According to r2SCAN+rVV10, SrCaPtAl (space group R3m) has a formation energy from the elements of -0.68 eV/atom.
At the r²SCAN level, ScPt2Ga (space group #194) shows a g(EF) of 0.59 per eV per atom.
According to r²SCAN, Cs2RbIn9 (space group #119) has an n-type DOS effective mass of 0.32 m0, a conduction-band effective DOS at 300 K of 4.6e+18 cm^-3, a CB1–CB2 separation of 0.39 eV, a mh of 0.21 m0, a DOS effective mass m*_DOS (holes) of 1.5 m0 and an effective density of states in the valence band at 300 K of 4.4e+19 cm^-3.
According to r²SCAN, HfRu4Zn2Ge (space group P4/mmm) has a Ru–Ge nearest-neighbor distance of 2.58 Å, a Ru–Zn nearest-neighbor distance of 2.58 Å and a Hf–Ru nearest-neighbor distance of 2.71 Å.
At the r²SCAN level, Sr6V9O2S22 (space group P-1) shows a V–O nearest-neighbor distance of 1.70 Å, a closest S–S contact distance of 2.11 Å, a V–S nearest-neighbor distance of 2.15 Å and a Sr–O nearest-neighbor distance of 2.65 Å.
At the r2SCAN+rVV10 level, EuThTe6 (space group #38) shows an atomic volume of 31.5 A^3/atom.
According to r2SCAN+rVV10, K2EuP2S7 (space group #5) has a magnetic polarization J of 0.22 T and a P(EF) of 72 %.
At the r²SCAN level, NiCu3 (space group #139) shows an imaginary dielectric function ε2 (interband only) at 3 eV of 10 and an imaginary dielectric function ε2 (interband only) at 5 eV of 4.9.
According to r2SCAN+rVV10, Ca2HgUS6 (space group R3) has an E_above_hull of 136 meV atom⁻¹, an E_coh of 4.43 eV/atom, a crystallographic density Dx of 4.62 g/cm3 and an E_form (SOC) of -1.485 eV/atom.
At the r2SCAN+SOC level, NaLi6SbO6 (space group #166) shows a r2SCAN gap with SOC of 3.68 eV.
According to r2SCAN shifted to the HSE06 gap, RbBiZnO3 (space group #11) has a refractive index n (λ → ∞) of 1.94, an ε_inf of 3.75, a refractive index at 589 nm of 1.99, a birefringence in the long-wavelength limit of 0.175, a birefringence at 589 nm of 0.198 and an Abbe number Vd of 22.
At the r2SCAN+rVV10 level, MgAl2Te4 (space group #111) shows an inverse volume compressibility of 34.7 GPa.